DFT results

HCN* → CN* + H* on Ni/Si-terminated NiSi(111) by harmonic transition-state theory on optB88-vdW//rev-vdW-DF2 (remark: the same calculation in rev-vdW-DF2 missed its lab check on barriers) → lg(k_rev/s⁻¹) at 300 °C, site-normalised, unit coverages 4.4
breakdown of Al(CH₃)₂ already adsorbed on platinum (111) into Al(CH₃)* and CH₃* by harmonic transition-state theory on rev-vdW-DF2 (remark: this method missed its lab check on barriers; no saddle, as the path falls straight to the products; a reactant or product has no intact minimum) → lg(k_rev/s⁻¹) at 300 °C, site-normalised, unit coverages 8.1